Computed values

Crystal  Symmetry  Case  Functional  Result
VCr7  I4/mmm  at 6 GPa  HSE  density of states within about 0.2 eV of the Fermi energy 0.422 states/eV per atom
Cu4 Ir1 Ta1  F-43m  -  DFT-LDA  density of states within about 0.2 eV of the Fermi energy 0.237 states/eV per atom; shear modulus (VRH average) 112.4 GPa; Hill Young's modulus E<sub>H</sub> 295.5 GPa; elastic stiffness constant C<sub>11</sub> 431.5 GPa; elastic stiffness constant C<sub>12</sub> 181.8 GPa; elastic stiffness constant C<sub>44</sub> 104.8 GPa
As1 C2 Se1 Ti4  P-6m2  -  GGA-PBEsol  density of states within about 0.2 eV of the Fermi energy 0.455 states/eV per atom
Au1 Mo2  I4/mmm  under an applied pressure of 20 GPa  mBEEF  density of states within about 0.2 eV of the Fermi energy 0.613 states/eV per atom; average Fermi velocity 6.239 10⁵ m/s